Crystal & Space group & Theory & Result \\
\hline
Er3K4NdSe8 & R-3m, no. 166 & r2SCAN+rVV10 & electron mass m* in the basal (ab) plane 0.50 m_0; electron effective mass along c 0.78 m_0 \\
SrGa2I8 & C2/m & r2SCAN+rVV10 & me* (⊥ bc) 0.39 m_0; electron mass parallel to the b-axis 0.80 m_0; electron effective mass along c 1.6 m_0 \\